Calculated properties

When Ag2PdBr3Cl3 [P31m, #157] is calculated with HSE06, the calculated band gap is 0.8 eV.
We ran G0W0 with spin-orbit coupling on LiBaAs7 [Ama2, #40] and found that its calculated band gap is 1.6 eV.
When Ni3MnO5 [C2/m, #12] is calculated with r2SCAN+U, the calculated band gap is 0.7 eV.
When Tl3ScF6 [Cc, #9] is calculated with DD-r2SCANH with spin-orbit coupling, the calculated band gap is 5.8 eV.
When antimony pentafluoride (SbF5) [C2/m, #12] is calculated with r2SCAN+D4, the calculated band gap is 5.1 eV.
We ran HSE06 on CsTl2O2F3 [R-3m, #166] and found that its calculated band gap is 1.7 eV.
We ran HSE06 on ScInS2 [R-3m, #166] and found that its calculated band gap is 0.8 eV.
We ran GW (G0W0 from HSE06) on Ba5H2Se3F10 [P1, #1] and found that its calculated band gap is 3.5 eV.
We ran HSE06 on CsHg2Cl3 [P4/mmm, #123] and found that its calculated band gap is 1.9 eV.
We ran r2SCAN0 on NaTl2ScF6 [Fm-3m, #225] and found that its calculated band gap is 6.7 eV.
We ran HSE06 on BaZr(BO3)2 [R-3] and found that its calculated band gap is 6.0 eV.
We ran r2SCAN on Sc2MnFe2Co [C2/m, #12] and found that its calculated band gap is 0.0 eV.
When tricalcium magnesium disilicate (Ca3MgSi2O8) [P2_1/c, #14] is calculated with DD-r2SCANH, the calculated band gap is 8.7 eV.
When C1b MnPtSn is calculated with r2SCAN+rVV10, the calculated band gap is 0.0 eV.
We ran PBE on B1 rubidium fluoride and found that its calculated band gap is 5.5 eV. When RbF (Fm-3m) is measured, the band gap is 10.3 eV (rock salt, mostly low-temperature values).
We ran r2SCAN+rVV10 on CuW3Te2I3 [P-1] and found that its calculated band gap is 0.8 eV.